DFT results

At the r²SCAN level, an In atom (with a share of the trapped electrons; neighbours O at 2.13, 2.14 and 2.15 Å; nearest metal Ga at 2.64 Å; 2.62 Å from the defect) at interstitial H (charge -1; as a hydroxyl; nearest metals Zn at 2.5 Å, Ga at 2.5 Å, In at 2.6 Å, In at 2.7 Å and Zn at 3.0 Å) in underdense amorphous InGaZnO<sub>4</sub> of density 5.24 g/cm³ (remark: a learned potential made the glass; metals trap two of the electrons, and in HSE06 such forms are almost never as stable as charge +1; includes a lasting rearrangement of the glass) shows an additional s electron count in the atom's sphere compared with its defect-free value of 0.15.